Q: What does r2SCAN+rVV10 shifted to the HSE06 gap give for C₁₂H₁₄O₁₆Zn₃ (space group P1̄)?
A: The onset of direct absorption at 1 per μm is 6.60 eV, the calculated onset above band gap is 0.08 eV, the onset of direct absorption at 10 per μm is 7.48 eV, the direct absorption at 589 nm is 0.00 per μm and the efficiency of an ideal solar cell 0.5 μm thick by direct absorption is 0.0 %.